PBEsol predicts that KSc<sub>2</sub>AgO<sub>4</sub> [C2/m, #12] (-1.5% [100] uniaxial strain) has a volume of 13.0 Å^3/atom.